First-principles data

Compound	Symmetry	System	Theory	Remark	Result
clean silver (111) surface	-	ordered monolayer of the amine C10H6F17N (R-NH2 → RNH2*, R = 1H,1H,2H,2H-perfluorodecyl), 1-molecule cell, 2.32 molecules/nm²	rev-vdW-DF2	this kind of calculation missed its lab check; such tilts were far too large	angle between the chain axis and the surface normal 56 °
clean rhodium (111) surface	-	ordered monolayer of the phosphonic acid C6H7O3P (R-PO(OH)2 → RPO3* + H2, R = phenyl), 2-molecule cell, 4.6 molecules/nm²	BEEF-vdW on rev-vdW-DF2 geometries	this kind of calculation missed its lab check; such changes were mostly too negative	work function change upon coating -1.10 eV
clean monoclinic HfO2(001) substrate after F2 adsorption	-	coverage 0.95 per nm², reacted: split into 2 × F (on Hf), 1 F-F bond opened	ωB97M-V//r²SCAN+rVV10	not checked against measurements; the surface is metastable, as it has a lower form	energy of reactive adsorption from the gas phase, negative for exothermic adsorption -6.67 eV
amorphous In-Ga-O with In:Ga = 1:5	-	O atom (neighbours Ga at 1.82 Å (which has 4 O), Ga at 1.86 Å (4 O), In at 2.23 Å (6 O)), non-defective cell, melt-quench realization 3, spectrum broadened by 1 eV, photon energies calibrated using the experimental ZnO peak	r²SCAN with a full core hole	not checked against measurements; a learned potential made the glass	O K-edge σ_abs at peak 1 of 3 1.23 Mb; oxygen K-edge photoabsorption cross section at peak 2 of 3 0.99 Mb; O K-edge NEXAFS cross section at the 3rd of 3 maxima 0.74 Mb
C at an interstitial site near the interface between (1-100)-oriented 4H-SiC and its SiO2 overlayer	-	0.6 Å from interface 2 inside amorphous SiO2, coordinated by 1 C + 1 O in the +2 charge state and by 1 C + 2 Si in the -2 state	hybrid DFT (HSE06)	one site in one model; shallow levels aren't counted	equilibrium defect charge at EF − EV = 0, referenced to the 4H-SiC valence band 2 e; lowest-formation-energy charge state at the 4H-SiC conduction band minimum -1 e
diamond-cubic Ge	-	aluminum–sulfur defect pair (AlGe–SGe), at the measured lattice, charge 0, spin 1/2, about C3v symmetry, nucleus: Ge with 4 Ge at 2.45 Å, 7.92 Å from the atom with the most spin, mean of 6 alike	hybrid DFT (HSE06)	the cell is far too small for this state; sensitive to the k-mesh; the isotropic part lacks core polarization	smallest-magnitude principal value of the ⁷³Ge hyperfine tensor -10.9 MHz; ⁷³Ge hyperfine principal value A2 (ordered by magnitude) -11.1 MHz; ⁷³Ge principal hyperfine coupling constant (largest in magnitude) -11.7 MHz
bimolecular gas-phase insertion step SiHCl + SnCl2 → Sn(SiHCl2)Cl	-	-	ωB97X-D3(BJ)	-	Sn–Cl distance in the product (broken bond) 3.21 angstrom; Mayer bond index for the cleaved Sn-Cl bond in the product 0.15; product Sn-Si bond length (bond formed by the reaction) 2.58 angstrom; Mayer's bond order for the new tin-silicon bond in the reaction product 0.89; product Si-Cl bond length (bond formed by the reaction) 2.10 angstrom; Mayer's bond order for the new silicon-chlorine bond in the reaction product 1.04
amorphous In-Zn-O with In:Zn = 5:1	-	Zn atom (bonded to 4 O at 1.85 to 2.00 Å), melt-quench model no. 4, without defects	LAK on r²SCAN geometries	such values missed their lab check; a learned potential made the glass	QCC C_Q for Zn-67 24.7 MHz
TiN	Fm-3m	tin-on-nitrogen substitution (SnN)	RPBE on r²SCAN geometries	not checked against measurements	solution energy of Sn relative to bulk Sn and N2 10.47 eV
amorphous Ga-Zn-O with Ga:Zn = 1:1	-	Ga atom (bonded to 4 O at 1.83 to 1.90 Å), melt-quench model no. 8, without defects	r²SCAN with semicore states	such values missed their lab check; a learned potential made the glass; the sign means little, as η is near 1	⁷¹Ga quadrupole coupling constant (C_Q) 14.8 MHz
amorphous In-Zn-O with In:Zn = 1:2	-	O atom (bonded to 1 In and 3 Zn; 2.71 Å from the defect) at an O vacancy holding two H (charge 0; as two H on metals; the missing O was bonded to 1 In and 3 Zn; nearest metals Zn at 1.9 Å, Zn at 2.0 Å, In at 2.1 Å, Zn at 2.7 Å and Zn at 2.9 Å)	HSE06 on r²SCAN geometries	such values missed their lab check; a learned potential made the glass	¹⁷O QCC (C_Q) 2.62 MHz
rutile MgF2	P42/mnm	Ba on Mg's site	hybrid DFT (HSE06)	a further charge may be stable	q_max (stable charge states) 1 e; minimum stable charge state 0.00 e
indium and gadolinium co-doped AlN, rocksalt phase, at 16.7% and 16.7% of the cation sites, respectively	-	fully relaxed Al32In8Gd8N48 supercell, one special quasi-random structure	HSE06 on r²SCAN+rVV10 geometries	this method missed its lab check; 4f levels left out	calculated energy gap (counting any defect levels) 3.26 eV
bixbyite In2O3	-	hafnium–oxygen defect pair (Hf_{In}–O_{i}), charge -1, C1 symmetry, atom: the defect's O, with 1 Hf, 3 In and 6 O as neighbours	DFT (r2SCAN)	-	on-site force constant along the stiffest axis (all other atoms fixed) 22.9 eV/Å²; middle eigenvalue of the on-site force-constant matrix with all other atoms held fixed 15.6 eV/Å²; self-force constant along the softest principal axis with the rest of the lattice frozen 6.40 eV/Å²
cubic GaAs	-	carbon–sulfur defect pair (CAs–SAs), charge 0, atom: S with 4 Ga at 2.45 to 2.69 Å, part of the defect	PBEsol ΔSCF on r²SCAN geometries	such values missed their lab check, which had only other elements; one k-point can split like atoms by about 0.3 eV	ΔEB(S 2p) relative to S_As (q = +1) -0.35 eV
surface reaction HCOOH(ads) → HCOO(ads) + H(ads) on Cp-covered Ru(10-15) (1.8 Cp nm⁻²)	-	A = 1.69 nm²	harmonic transition-state theory on optB88-vdW//rev-vdW-DF2	the same calculation in rev-vdW-DF2 missed its lab check on clean surfaces' barriers; any barrier to entering the layer is left out	base-10 logarithm of the reaction probability per incident gas molecule at 300 °C, if not blocked by the layer 0.0
the aqueous cleavage of the Si-Si bond of SiH2(SiH3)-SiH3 (a cluster model of silicon) by water	-	6 further explicit waters, in pure water, an alternative to the lowest path found, associative path	PBE0-D3(BJ)/SMD//B3LYP-D4	this method missed its lab check	maximum Gibbs energy rise from the reactants or any minimum to a later transition state at 25 °C 118.0 kJ/mol
β-Si3N4	P63/m	Ti on Si's site next to a vacancy of N, on the N site with 3 Si neighbours at a mean 1.73 Å, net spin 1 μB at charge 0 and 0 μB at charge -1	HISS	this method missed its lab check	(−/0) acceptor level above the valence band 3.37 eV; (−/0) acceptor level below the conduction band 3.26 eV
IrAl	Pm-3m	nickel diffusion via vacancies, substitutional on the Al site, paired with V_Al	DFT (r2SCAN)	not checked against measurements; the ideal crystal is unstable in this method; may not be converged with the cell's size	impurity–vacancy binding energy (positive if attractive) -0.22 eV
gaseous BiNi(thd)2(hfac)3	-	from the crystal with space group P21/c, 4 formula units per primitive cell, an ordered model of a disordered crystal	r²SCAN on an unrelaxed geometry taken from a crystal	-	E(S = 0) − E(S = 1) 178 kJ/mol
a Ge dangling bond (backed by three O) near the interface of nitrided GeO2 on Ge(001)	-	5.1 Å into the amorphous GeO2 from interface 1, total charge 0, reaction: Ge• + HF → Ge-F + H	hybrid DFT (HSE06)	one path at one site in one model; the released atom ends up bonded, not free; an end point may not be fully relaxed; the path dips below its end; not checked against measurements	final-state energy on the reaction path, measured from the unreacted neutral dangling bond and isolated HF -0.20 eV
orthorhombic Hf0.5Zr0.5O2(100) slab supported on non-crystalline SiO2	-	Hf atom (bonded to 6 O at 2.02 to 2.16 Å; 2.3 Å from the defect's centre; 6.5 Å into the orthorhombic Hf0.5Zr0.5O2 from the interface) at an O vacancy (charge +2; 5.9 Å into the orthorhombic Hf0.5Zr0.5O2 from the interface) in a stack	HSE06 ΔSCF	atoms' shifts narrowly missed their lab check; one small model of the interface; the alloy is an ordered stand-in; the frozen core made Hf's shifts 21% too large in test molecules	defect-induced shift in the Hf 4f binding energy of the same atom 0.32 eV
V at the Σ3 (111)[1-10] symmetric tilt grain boundary in fcc Cu	-	one solute atom per 0.66 nm²	RPBE	only its sign in r2SCAN was checked against measurements	change in Griffith work of interfacial separation per solute atom (Rice-Wang, negative if embrittling), solute at the energetically preferred site on either fracture surface -0.02 eV
clean AlN(000-1)-2×2 with Al adatoms	-	reaction B(C2H5)3(g) → B(C2H5)2* + C2H5* (dissociative adsorption; B(C2H5)2 goes to the N rest atom and C2H5 to the Al adatom) at an adatom and the nearest rest atom (bare Al and bare N), 1.00 nm² cell	r²SCAN+rVV10	-	ΔZPE‡ (transition state minus adsorbed state) -0.03 eV; difference in zero-point energy between the transition state and the separated reactants -0.08 eV; ΔZPE_ads before reaction -0.06 eV; zero-point energy correction to the reaction energy from the separated reactants to the product -0.04 eV